First-principles data

| compound | symmetry | case | method | remark | result |
|---|---|---|---|---|---|
| D019 WCo3 | P63/mmc | - | HSE06 | - | density of states within about 0.2 eV of the Fermi level 0.248 states/eV per atom; spin polarisation near the Fermi level -18.77 %; largest spin moment on one atom 1.180 μB |
| Pb3GeO | Pm-3m | - | r2SCAN | doubtful | density of states within about 0.2 eV of the Fermi level 0.245 states/eV per atom |
| VWSi2C4 | P3m1 | - | SCAN | - | density of states within about 0.2 eV of the Fermi level 0.301 states/eV per atom |
| purple plague (Al2Au) | Fm-3m | under biaxial strain of -1% in the (111) plane | LDA | - | density of states within about 0.2 eV of the Fermi level 0.300 states/eV per atom; mean Fermi velocity 10.78 10⁵ m/s; energy relative to the unstrained cell 1.875 meV/atom; mean in-plane stress, positive in tension -1.808 GPa |
| SnAgNi2 | F-43m | - | PBEsol | - | density of states within about 0.2 eV of the Fermi level 0.589 states/eV per atom; mean Fermi velocity 5.972 10⁵ m/s |
| In2Pu | Fd-3m | - | HSE06 | doubtful: the average over energy may be far from the value at the Fermi level itself, and can even change the other way | density of states within about 0.2 eV of the Fermi level 0.837 states/eV per atom |
| Ni3Te4 | R-3m | - | HISS | - | density of states within about 0.2 eV of the Fermi level 0.473 states/eV per atom |
| Gd2C | R-3m | under uniaxial strain of -3% in the [0001] direction | PBEsol+SOC | - | density of states within about 0.2 eV of the Fermi level 0.631 states/eV per atom; largest spin moment on one atom 6.951 μB; largest orbital moment on one atom, in size 0.006 μB |
| In2PdRh | P4/mmm | starting from P4/mmm structure 2 | PBEsol | - | density of states within about 0.2 eV of the Fermi level 0.499 states/eV per atom; mean Fermi velocity 5.049 10⁵ m/s; shear modulus (Hill average) 36.99 GPa; Young's modulus (Hill average) 102.8 GPa; elastic constant C11 180.9 GPa; elastic constant C12 136.7 GPa |
| SnTi2S3Se3 | P3m1 | under uniaxial strain of -0.5% in the [1-100] direction | BEEF-vdW | - | density of states within about 0.2 eV of the Fermi level 0.193 states/eV per atom; energy relative to the unstrained cell 0.249 meV/atom; uniaxial stress, positive in tension -0.494 GPa |
| NiIr8 | I4/mmm | - | mTASK | - | density of states within about 0.2 eV of the Fermi level 1.008 states/eV per atom |
| EuSe2 | P4/nmm | - | PBEsol | - | density of states within about 0.2 eV of the Fermi level 1.704 states/eV per atom; spin polarisation near the Fermi level 89.81 %; largest spin moment on one atom 6.326 μB |